Simulation summary

amorphous HfO2 with 6.7 OH per nm², reaction [C4H9S]* + Y(MeCp)3 → MeCp* + [C4H9S]Y(MeCp)2 (Y(MeCp)3 = tris(methylcyclopentadienyl)yttrium) at a full inhibitor layer of butanethiol (bound by BuSH + OH* → C4H9S* + H2O; 3.3 per nm²), less one molecule per cell,, 1.19 nm² cell, gas at 10 Pa; transition-state theory on r2SCAN+rVV10 (remark: not checked against measurements; from a constrained structure, not a true saddle; one patch of a glass that a learned potential made; the constraint may raise the top; the products lie above the transition state; with estimated vibrations); lg(A/s⁻¹) for the forward reaction of the adsorbed reactant, T = 250 °C 13.1; log k (base 10, k in s⁻¹) for the surface reaction from the adsorbed state at 250 °C -10.2
bare TiN(100), bis(cyclopentadienyl)nickel adsorbed, 1.16 nm² cell, gas at 10 Pa; transition-state theory on rev-vdW-DF2//r2SCAN+rVV10 (remark: not checked against measurements; the adsorbed molecule has a nearly broken bond); log10 of the equilibrium fractional coverage by the intact molecule at 250 °C, ignoring reactions 0.0
α-cristobalite SiO2(101) with 4.9 Q³ silanols per nm², reaction O-H* + Hf(MeCp)2Me(OMe) → O-Hf(MeCp)2(OMe)* + CH4 (Hf(MeCp)2Me(OMe) = methoxo(methyl)bis(methylcyclopentadienyl)hafnium), 1.63 nm² cell; HSE06-D3(BJ)//r2SCAN+rVV10 (remark: not checked against measurements); ΔEr for non-interacting reactants going to non-interacting products -2.48 eV
clean Cu(111) surface, reaction [C6H6N]* + Ta(NtBu)(NMe2)3 → NMe2* + [C6H6N]Ta(NtBu)(NMe2)2 (Ta(NtBu)(NMe2)3 = (tert-butylimido)tris(dimethylamido)tantalum) at a full inhibitor layer of aniline (bound by aniline → C6H6N* + ½ H2; 5.4 per nm²), 1.48 nm² cell, gas at 10 Pa; transition-state theory on optB88-vdW//r2SCAN+rVV10 (remark: not checked against measurements; a surface atom is drawn up, over an unknown barrier; an inhibitor lifts off the surface, over an unknown barrier; from a constrained structure, not a true saddle; the products lie above the transition state; with estimated vibrations); log10 of the net turnover frequency in s⁻¹ at 150 °C, neglecting competing reactions -16.1; log10 of the net turnover frequency in s⁻¹ at 250 °C, neglecting competing reactions -12.8; log10 of the net turnover frequency in s⁻¹ at 350 °C, neglecting competing reactions -10.5
amorphous Ta2O5 film surface with an areal OH density of 4.7/nm², dicarbonyl(methylcyclopentadienyl)(nitrosyl)molybdenum adsorbed, 1.27 nm² cell, gas at 10 Pa; transition-state theory on ωB97M-V//r2SCAN+rVV10 (remark: not checked against measurements; one patch of a glass that a learned potential made; the slab has a lower form); log10 of the equilibrium fractional coverage by the intact molecule at 250 °C, ignoring reactions -1.5
AlN(0001), with NH2 on three in four of the top Al atoms and NH3 on the rest, carrying the product of N-H* + MoO2(acac)2 → N-MoO(OH)(acac)2*, H2 adsorbed, 1.00 nm² cell, gas at 10 Pa; transition-state theory on HSE06-D3(BJ)//r2SCAN+rVV10 (remark: not checked against measurements; the polar slab has an unscreened field; the precursor's own reaction is doubtful; the reference surface relaxed to a lower form); log10 of the equilibrium fractional coverage by the intact molecule at 250 °C, ignoring reactions -7.6
dimerized Si(100)-(2×1) slab bearing one OH per dimer along one side of the row and one H per dimer along the other, reaction Si-H* + Hf(NEtMe)4 → Si-Hf(NEtMe)3* + HNEtMe (Hf(NEtMe)4 = tetrakis(ethylmethylamido)hafnium), 1.18 nm² cell; ωB97M-V//r2SCAN+rVV10 (remark: not checked against measurements); energy change of reaction from isolated reactants to adsorbed products -0.63 eV; ΔEr for non-interacting reactants going to non-interacting products -0.22 eV; byproduct desorption energy, E_des 0.41 eV
clean W(110) surface, reaction Hf(NMe2)4 → C8H23HfN4* + H* (by C-H scission; Hf(NMe2)4 = tetrakis(dimethylamido)hafnium) at a full inhibitor layer of dichlorodimethylsilane (bound by SiMe2Cl2 → SiC2H6* + 2 Cl*; 2.0 per nm²), 1.48 nm² cell, gas at 10 Pa; transition-state theory on optB88-vdW//r2SCAN+rVV10 (remark: not checked against measurements; assumes that the H is carried off; the inhibitors move aside, over an unknown barrier; with estimated vibrations); log10 of the net turnover frequency in s⁻¹ at 150 °C, neglecting competing reactions -1.4; log10 of the net turnover frequency in s⁻¹ at 250 °C, neglecting competing reactions -2.4; log10 of the net turnover frequency in s⁻¹ at 350 °C, neglecting competing reactions -3.1